HSE06 on r²SCAN geometries run on reduced-density amorphous InGaZnO4 (ρ = 5.53 g cm⁻³), Zn atom (bonded to 4 O; 2.96 Å from the defect) at interstitial H (charge +1; as a hydroxyl; nearest metals In at 2.6 Å, In at 2.7 Å, Zn at 2.8 Å, Zn at 3.0 Å and In at 3.1 Å) (remark: such values missed their lab check; a learned potential made the glass) finished: C_Q(⁶⁷Zn) = -25.2 MHz
HSE06 on r²SCAN geometries run on amorphous In-Ga-Zn oxide (In:Ga:Zn = 1:1:2), Zn atom (bonded to 4 O; 3.62 Å from the defect) at an O vacancy holding one H (charge +1; as H on metal; the missing O was bonded to 2 Ga and 1 Zn; nearest metals Ga at 1.8 Å, Ga at 2.1 Å, Ga at 3.2 Å, Zn at 3.4 Å and Zn at 3.4 Å) (remark: such values missed their lab check; a learned potential made the glass; includes a lasting rearrangement of the glass) finished: C_Q(⁶⁷Zn) = -15.8 MHz
r²SCAN run on amorphous In-Zn oxide (In:Zn = 1:3), Zn atom (bonded to 4 O; 3.18 Å from the defect) at interstitial H (charge -1; as a hydroxyl; nearest metals Zn at 2.2 Å, Zn at 2.4 Å, Zn at 2.4 Å, Zn at 2.4 Å and Zn at 2.4 Å) (remark: such values missed their lab check; a learned potential made the glass; it may ionize in a larger cell; metals trap two of the electrons, and in HSE06 such forms are almost never as stable as charge +1) finished: C_Q(⁶⁷Zn) = 10.8 MHz, EFG asymmetry parameter η = 0.85
r²SCAN run on amorphous In-Ga-Zn-O (In:Ga:Zn = 1:3:6), Zn atom (with a share of the trapped electrons; neighbours O at 1.93, 2.05 and 2.06 Å; nearest metal Zn at 2.50 Å; 3.02 Å from the defect) at interstitial H (charge -1; as a hydroxyl; nearest metals Ga at 2.3 Å, Zn at 2.4 Å, Zn at 2.5 Å, Zn at 2.6 Å and Zn at 2.6 Å) (remark: such values missed their lab check; a learned potential made the glass; metals trap two of the electrons, and in HSE06 such forms are almost never as stable as charge +1; includes a lasting rearrangement of the glass) finished: C_Q(⁶⁷Zn) = 13.5 MHz, EFG asymmetry parameter η = 0.39
HSE06 on r²SCAN geometries run on amorphous In-Ga-Zn-O (In:Ga:Zn = 1:1:4), Zn atom (bonded to 4 O; 3.75 Å from the defect) at interstitial H (charge -1; as H on metal; nearest metals Ga at 1.5 Å, Ga at 2.3 Å, Zn at 2.5 Å, Zn at 3.0 Å and Ga at 3.1 Å) (remark: such values missed their lab check; a learned potential made the glass; usually not the lowest form at this charge) finished: C_Q(⁶⁷Zn) = 13.4 MHz